At the r2SCAN shifted to the HSE06 gap level, TiFeCoAl [F-43m] shows a refractive index at long wavelengths of 4.81, an electronic permittivity of 23.1, a refractive index at 589 nm of 6.33, an onset of direct absorption at 1 per μm of 1.45 eV, a calculated onset above band gap of 0.00 eV and an onset of direct absorption at 10 per μm of 1.56 eV. At the r2SCAN+U shifted to the HSE06 gap level, CoF$_{8}$Li$_{3}$Na$_{3}$ [C2/m] shows a refractive index at long wavelengths of 1.39, an electronic permittivity of 1.93, a refractive index at 589 nm of 1.39, a birefringence at long wavelengths of 0.001, a birefringence at 589 nm of 0.001 and a Abbe number of 91. At the r2SCAN+rVV10 shifted to the HSE06 gap level, Au$_{2}$GeSe$_{4}$Sr [I222] shows a refractive index at long wavelengths of 2.77, an electronic permittivity of 7.68, a refractive index at 589 nm of 3.15, a birefringence at long wavelengths of 0.287, a birefringence at 589 nm of 0.433 and an onset of direct absorption at 1 per μm of 2.21 eV. At the r2SCAN+U+rVV10 shifted to the HSE06 gap level, AsMoO$_{5}$ [P4/n] shows a refractive index at long wavelengths of 2.15, an electronic permittivity of 4.61, a refractive index at 589 nm of 2.24, a birefringence at long wavelengths of 0.076, a birefringence at 589 nm of 0.062 and a Abbe number of 15.